{"compound": "trigonal SrBaPbF₆", "space_group": "P3m1", "method": "DFT (PBE)", "remark": "doubtful: it includes the strain energy of another functional's geometry", "mixing energy relative to SrBa₂F₆ and SrPb₂F₆ in the P3̄m1 structure [meV/atom]": 2.024}